Computed values

a free-standing (101) film of 6 cation layers cut from rutile (P42/mnm) GeO2, 2×1 cell, with 1 × (3 O replaced by 2 N) on each face per 46 Å² cell by r²SCAN+rVV10 (remark: not checked against measurements) → relative change in interlayer spacing from the bulk value for cation layers 1 and 2 (layer 1 at the surface, mean of the two faces) -2.0 %, relative change in interlayer spacing from the bulk value for cation layers 2 and 3 (layer 1 at the surface, mean of the two faces) -0.2 %, relative change in interlayer spacing from the bulk value for cation layers 3 and 4 (layer 1 at the surface, mean of the two faces) 0.4 %
free-standing (011) slab of monoclinic (P21/c) Hf0.5Zr0.5O2 with 8 cation layers, 3 HCl adsorbed on each side of the slab per 38 Å² cell, alternating Hf and Zr cation planes by r²SCAN+rVV10 (remark: not checked against measurements; some molecules are loosely bound and turn easily; sensitive to the arrangement of H) → cation interlayer relaxation Δd_1,2 vs. bulk (counted from the higher-E_vac surface) 0.6 %, cation interlayer relaxation Δd_2,3 vs. bulk (counted from the higher-E_vac surface) -0.8 %, cation interlayer relaxation Δd_3,4 vs. bulk (counted from the higher-E_vac surface) 1.8 %, cation interlayer relaxation Δd_4,5 vs. bulk (counted from the higher-E_vac surface) -0.3 %, cation interlayer relaxation Δd_5,6 vs. bulk (counted from the higher-E_vac surface) 2.7 %, cation interlayer relaxation Δd_6,7 vs. bulk (counted from the higher-E_vac surface) -2.4 %
slab model of the orthorhombic Pca21 ZrO2 (001) surface (free-standing, 3 cation layers), bulk P ∥ c, clean slab by r²SCAN+rVV10 (remark: this method missed its lab check; it may have no barrier to the lower form; only metastable) → relative change in interlayer spacing from the bulk value for cation layers 1 and 2 (layer 1 at the positive face of the polarisation) -3.4 %, relative change in interlayer spacing from the bulk value for cation layers 2 and 3 (layer 1 at the positive face of the polarisation) -0.6 %